Simulation summary

* wurtzite GaN (P63mc), Al on Ga's site, charge 0, C3v symmetry, local vibrational mode: the highest of 2, 2-fold degenerate, in a phonon gap: DFT (r2SCAN) mode kinetic energy fraction on the defect Al 0.49, kinetic energy distribution (KED) fraction for the most strongly contributing of 3 N atoms located 1.89 Å from the defect Al 0.05, mode kinetic energy fraction on N at 1.89 Å from the defect Al atom (2nd highest value among 3 such neighbors) 0.05, fraction of the mode's kinetic energy on an N atom 1.89 Å from the defect's Al (3rd largest fraction among 3 such atoms) 0.05, normalised kinetic energy distribution (KED) weight of the Ga atom contributing more to the mode out of 2 nearby 0.04, mode kinetic energy fraction on the smaller contributor of 2 nearby Ga atoms 0.04